gas-phase reaction Ag(NEt2) → AgH + EtN=CHMe; r2SCAN-D4//PBE0-D3(BJ) (remark: not checked against measurements); ΔH(298 K) of reaction: 37.1 kJ/mol
gas-phase reaction between GeH₄ and atomic H yielding GeH₃ and H₂ by abstraction; r2SCAN-D4//ωB97X-D3(BJ); molar reaction enthalpy Δ_rH at T = 298 K: -82.2 kJ/mol
gas-phase reaction In(OtBu)3 → In(OH)(OtBu)2 + Me2C=CH2; PBE0-D3(BJ) (remark: not checked against measurements); ΔH(298 K) of reaction: 70.2 kJ/mol; ΔS of reaction at T = 298 K and p = 1 bar: 201 J/(mol K)
gas-phase reaction SiH2Br2 + NH3 → SiH2Br(NH2) + HBr; ωB97M(2)//PBE0-D3(BJ); ΔH(298 K) of reaction: 23.8 kJ/mol
the gas-phase reaction RuBr3 + SiH4 → RuHBr2 + SiH3Br; PBE0-D3(BJ) (remark: not checked against measurements); ΔH(298 K) of reaction: -37.0 kJ/mol; ΔS of reaction at T = 298 K and p = 1 bar: 16 J/(mol K)
gas-phase reaction cyclo[CH2CH2CH2CH2CHCH] → cyclo[CH2CH2CH2CHCHCH] + H; optB88-vdW//PBE0-D3(BJ) (remark: not checked against measurements); enthalpy change for the reaction at 298 K: 335.2 kJ/mol
gas-phase oxidative addition Mo(CH2CHCH2)Cp(CO) + CH3OH → MoH(CH2CHCH2)(CH3O)Cp(CO); PBE0-D3(BJ)//ωB97X-D3(BJ) (remark: the same calculation in ωB97M-V missed its lab check on transition metals' reaction enthalpies); molar reaction enthalpy Δ_rH at T = 298 K: -48.0 kJ/mol
the gas-phase ligand exchange Ir(acac)(CO)2 + BCl3 → IrCl(CO)2 + BCl2OC(CH3)(CHC(CH3)(O)), acac: acetylacetonate; ωB97M-V//ωB97X-D3(BJ) (remark: not checked against measurements); molar reaction enthalpy Δ_rH at T = 298 K: -10.1 kJ/mol; ΔG_rxn (100 °C, 1 bar): -19.5 kJ/mol; ΔG_rxn (200 °C, 1 bar): -22.0 kJ/mol; ΔG_rxn (300 °C, 1 bar): -24.4 kJ/mol; ΔG_rxn (400 °C, 1 bar): -26.9 kJ/mol